Computed values

Calculations on the reaction MoH2Cp2* → MoH2(Cp)* + (Cp)* on Si-terminated tetragonal MoSi2(112) precovered with 6.1 Cl per nm² (A = 1.65 nm²) with harmonic transition-state theory on optB88-vdW//rev-vdW-DF2 (remark: the same calculation in rev-vdW-DF2 missed its lab check on clean surfaces' barriers; the surface itself rearranges; includes a transfer of charge that depends on the cell, and is probably overstated; the layer rearranges into a higher form than its reference, and a lower one may exist; the search may have missed a lower arrangement of the layer; may include a further rebuilding of the surface; DFT didn't follow the whole path; may be too fast, as any rise to the separated fragments isn't counted) yield a log10(k$_{1}$/s⁻¹), forward step, T = 200 °C of -15.0, a log10(k$_{1}$/s⁻¹), forward step, T = 300 °C of -10.2 and a log10(k$_{1}$/s⁻¹), forward step, T = 400 °C of -6.8.
With harmonic transition-state theory on rev-vdW-DF2, we obtain for Ir(CH$_{2}$CHCH$_{2}$)$_{3}$(ads) → Ir(CH$_{2}$CHCH$_{2}$)$_{2}$(CH$_{2}$CHCH)(ads) + H(ads) on the Ir(100) surface (remark: this method missed its lab check on barriers) a log10(k$_{1}$/s⁻¹), forward step, T = 200 °C of 9.1, a log10(k$_{1}$/s⁻¹), forward step, T = 300 °C of 9.9, a log10(k$_{1}$/s⁻¹), forward step, T = 400 °C of 10.5, a log10 k$_{b}$ (s⁻¹ per site, unit coverages) at 300 °C of -23.9 and a log10 γ at 300 °C, γ = reaction probability per gas-surface collision of 0.0.